[HSE] ordered ZnS0.25Te0.75 (#8): calculated band gap = 1.72 eV
[r²SCAN] α-Al4SiC4, +3% uniaxial strain along [1-100]: E_strain = 10.20 meV per atom, tension-positive uniaxial stress = 9.573 GPa
[GGA-PBEsol] L12 Fe3Ge, +0.8% biaxial strain in the (001) plane (remark: without LO-TO splitting): highest optical phonon frequency at Γ = 285 cm-1
[PET-MAD-S 1.6+D3(BJ) (machine-learned potential)] ordered AlTe0.25Se0.5S0.25 (#6): heat of formation = -0.76 eV/atom
[PET-OMat-S (machine-learned potential)] Mo3Mn (#65): heat of formation = 0.06 eV/atom
[GGA-PBEsol] WTiSiN (#25): mean density of states in a window of roughly ±0.2 eV centred on EF = 0.342 states/eV per atom, ⟨vF⟩ = 4.263 10⁵ m/s, modulus of rigidity (Hill average) = 107.2 GPa, polycrystalline Young's modulus (Hill) = 279.2 GPa, free-carrier plasma energy averaged over all directions = 3.910 eV, product of resistivity and electron mean free path, averaged over directions = 15.83 10⁻¹⁶ Ω m²
[GGA-PBEsol] ordered InP0.8Sb0.2 (#44), -2.4% biaxial strain in the (100) plane: lowest ω_opt(Γ) (< 0 if imaginary) = 36.31 cm-1
[GGA-PBEsol] Ba4Po3S (Pm-3m) (remark: without LO-TO splitting): highest optical phonon frequency at Γ = 111 cm-1